DFT results

Calculations on magnesium zinc mercury arsenide (Mg4ZnHgAs4) (No. 156) (-4.5% uniaxial strain along [0001]) with TPSS yield a volume per atom of 20.7 Å³ per atom.
With PET-OMat-S (machine-learned potential), we obtain for LaPdGa2Si (I4mm) a volume per atom of 19.8 Å³ per atom.